Calculated properties

We ran rev-vdW-DF2 on neutral V(Hf) in TiZr2HfN4 (#12) (32-atom host supercell, chemical potentials taken from the elemental phases) (remark: doubtful: it includes the strain energy of another functional's geometry) and found that its formation enthalpy is 3.45 eV.